* LaSb2As3 in P-6m2, +0.75% biaxial strain in the (10-10) plane: DFT (PBE) V/N 27 A^3/atom
* InGaSeTe in Ima2, -3.6% biaxial strain in the (001) plane: DFT (PBEsol) V/N 26 A^3/atom